- trigonal ordered In0.75Al0.25As (P3m1), neutral indium-on-aluminum antisite defect, 32-atom cell: r2SCAN theoretical widest gap in the density of states around E_F 0.531 eV, theoretical electronic gap between occupied and empty levels 0.531 eV
- monoclinic BaC2 (C2/c), (010) slab, 9.4 Å film: optB88-vdW theoretical E_g^dir 1.962 eV
- tetragonal BaTiO3 (P4mm), Sr substituting for Ba, 1 in 8: rev-vdW-DF2 (remark: doubtful: it includes the strain energy of another functional's geometry) substitution energy E_sub -0.17 eV
- Sb2Se2Te (R-3m), Ni substituting for Sb, 1 in 26: r2SCAN+rVV10 (remark: doubtful: the moment doesn't fit the electron count, so bands are partly filled on this k-mesh) theoretical widest gap in the density of states around E_F 0.594 eV, theoretical electronic gap between occupied and empty levels 0.000 eV
- CrB-type ZrSi, silicon-site gallium, 1 in 12: vdW-DF2 (remark: doubtful: it includes the strain energy of another functional's geometry) substitution energy E_sub 0.17 eV
- tetragonal NbPt12Zn3 (P4/mmm), neutral interstitial nitrogen atom, 32-atom cell: r2SCAN DOS near E_F (about ±0.4 eV) 0.614 states/eV per atom
- orthorhombic CaAs2 (Pnma): PBEsol Hill-averaged shear modulus G_H 35.16 GPa, modulus of elasticity (Hill average) 85.72 GPa, Poisson's ratio ν_H in the Hill approximation 0.219, longitudinal sound velocity v_l (polycrystalline) 4.530 km/s, shear sound speed (polycrystalline) 2.718 km/s, θ_D from elastic constants 319.1 K
- tetragonal RhPdCu6 (P4/mmm): r2SCAN+SOC DOS near E_F (about ±0.4 eV) 0.642 states/eV per atom